When O_i defect in amorphous In-Zn oxide, cation ratio In:Zn = 1:5 (total charge -1, r(O–Zn) = 1.92 Å, r(O–In) = 2.14 Å and 2.16 Å) is calculated with r2SCAN (remark: a learned potential made the glass; a lower form of another sort isn't counted), the net charge on that O (Bader partitioning) is -0.98 e.
When carbon interstitial at the coincident-site interface joining B20 CoSi(001) to the Ti-terminated TiN(111) face (one solute per 1.15 nm² of interface, lattice-matched at 6:15 surface cells with a 0° twist, mismatch strain of 1.5% and -2.4% taken up by TiN) is calculated with RPBE (remark: not checked against measurements; an idealized interface, with no sites tried inside the TiN; the interface was relaxed in a higher electronic state), the interstitial segregation energy from bulk CoSi at the lowest-energy segregation site (negative if exothermic) is -3.65 eV.
We ran r2SCAN on Bi-doped, O-deficient tetragonal ZrO₂ (P42/nmc) with Bi on 18.8% of cation sites and compensating vacancies on 4.69% of O sites (stress-free, Zr₂₆Bi₆O₆₁ SQS supercell, one configuration) (remark: not checked against measurements; the tetragonal cell is distorted, and is tetragonal only on average; the cell is held, and may deform if free) and found that its average high-frequency dielectric constant ε∞ is 5.31.
When interstitial O in the core of the full 60° dislocation of Si (#227) (Burgers vector 1/2⟨110⟩, line along ⟨110⟩, glide plane (111), core structure: glide set, with a 5/7 ring and its core atoms paired along the line, one defect per 15.4 Å of line) is calculated with r2SCAN, the nearest-neighbour distance of O in the bulk, charge state 0 is 1.61 Å, the Löwdin partial charge of O in the bulk for the 0 charge state is -0.81 e and the relaxation volume in the bulk, charge state 0 is 12.3 Å³.
When an O atom (bonded to 3 Ga; 3.01 Å from the defect) at an O vacancy holding one H (charge +1; as H on metal; the missing O was bonded to 3 Ga; nearest metals Ga at 1.8 Å, Ga at 2.0 Å, Ga at 2.3 Å, Zn at 3.2 Å and Ga at 3.3 Å) in a-Ga-Zn-O (cation ratio Ga:Zn = 2:1) is calculated with r2SCAN (remark: such values missed their lab check; a learned potential made the glass), the ¹⁷O quadrupolar coupling constant C_Q is 6.44 MHz and the electric field gradient asymmetry parameter is 0.27.
When an O atom (neighbours Ga at 1.87 Å (which has 4 O), Ga at 1.88 Å (4 O), Ga at 1.89 Å (4 O); 2.96 Å from the defect) at an O vacancy holding one H (charge 0; as H on metal; the missing O was bonded to 2 Ga and 1 Zn; nearest metals Ga at 1.8 Å, Zn at 2.0 Å, Ga at 2.2 Å, Ga at 2.6 Å and Ga at 2.8 Å) in a-Ga-Zn-O (cation ratio Ga:Zn = 5:1) is calculated with r2SCAN (remark: not checked against measurements; a learned potential made the glass; this form is never the stable one in HSE06), the ¹⁷O isotropic hfcc is -97.0 MHz, the oxygen-17 principal hyperfine parameter A of smallest magnitude is -90.0 MHz, the ¹⁷O hyperfine principal value (intermediate in magnitude) is -90.0 MHz and the ¹⁷O hyperfine tensor eigenvalue of greatest magnitude is -111 MHz.
When free-standing wz-GaN(11-20) (bulk space group P6_3mc, thickness of 10 cation layers) (under -2% biaxial strain, clean surfaces) is calculated with r2SCAN+rVV10 (remark: not checked against measurements), the d_1,2 (cation layers numbered from the surface, mean of both surfaces) is 1.387 Å, the d_2,3 (cation layers numbered from the surface, mean of both surfaces) is 1.675 Å, the d_3,4 (cation layers numbered from the surface, mean of both surfaces) is 1.596 Å, the d_4,5 (cation layers numbered from the surface, mean of both surfaces) is 1.621 Å and the d_5,6 (cation layers numbered from the surface, mean of both surfaces) is 1.609 Å.
When an In atom (with a share of the trapped electrons; neighbours O at 2.13, 2.14, 2.18 and 2.19 Å; nearest metal Ga at 2.66 Å; 2.27 Å from the defect) at an O vacancy holding one H (charge -1; as H on metal; the missing O was bonded to 1 In and 2 Ga; nearest metals Ga at 1.6 Å, Ga at 1.8 Å, In at 2.3 Å, Zn at 3.2 Å and Zn at 3.2 Å) in amorphous InGaZnO4 of low density (4.75 g/cm³) is calculated with r2SCAN (remark: not checked against measurements; a learned potential made the glass; metals trap two of the electrons, and in HSE06 such forms are almost never as stable as charge +1; without the cell's charged background, about 0.2 eV higher per unit of positive charge; with the core hole its sign may differ), the In 1s binding energy shift in the initial-state approximation, relative to the In mean in the pristine film is 0.20 eV and the initial-state In 1s core-level binding energy shift relative to the same atom in the defect-free structure is -0.05 eV.
We ran harmonic transition-state theory on optB88-vdW//rev-vdW-DF2 on the formation of ring-opened CH₂CHCHCHCHCH* from cyclo[CH₂CHCHCHCHCH]* on copper (111) (remark: the same calculation in rev-vdW-DF2 missed its lab check on barriers) and found that its log10 of the forward rate constant in s⁻¹ at 200 °C is -5.7, its log10 of the forward rate constant in s⁻¹ at 300 °C is -2.5, its log10 of the forward rate constant in s⁻¹ at 400 °C is -0.1 and its 300 °C reverse rate constant, log10(k/s⁻¹) is 3.7.
We ran harmonic transition-state theory on RPBE//rev-vdW-DF2 on the reaction SiH3Cl* → SiH2Cl* + H* on Si-terminated C54-TiSi2(111) precovered with 10.3 Cl per nm² (1.36 nm² cell) (remark: the surface itself rearranges; the layer rearranges into a lower form than its reference; an adsorbed state may be short-lived; the layer has a lower arrangement that the search missed; counts from the reactant's rearranged layer; the top may be too high, as its layer is in a higher form than the reactant's; may include a further rebuilding of the surface) and found that its log₁₀(k_−1/s⁻¹), reverse step, per site with θ = 1 for each reacting adsorbate, T = 300 °C is -0.4.
We ran rev-vdW-DF2 on Br-covered Al₃Ti(110) surface with Al termination (atomic Br adlayer) (1.4 nm² surface supercell) (remark: the surface itself rearranges; may be far too high, as forms that rebuild the surface were set aside) and found that its Φ at 8.6 adsorbates per nm² is 5.38 eV, its average QTAIM (Bader) charge per adsorbate at 8.6 nm⁻² is -0.74 e, its Φ at 10.0 adsorbates per nm² is 5.61 eV and its average QTAIM (Bader) charge per adsorbate at 10.0 nm⁻² is -0.76 e.
When a substitutional Se impurity at the O site (SeO) in quartz (SiO₂) (#154) (charge -1, spin 1/2, about C1 symmetry, nucleus: O with 2 Si at 1.60 to 1.61 Å, 3.47 Å from the atom with the most spin) is calculated with HSE06 (remark: this charge is never the stable one), the p-projected spin magnetization within the atom's PAW sphere is 0.003 electrons.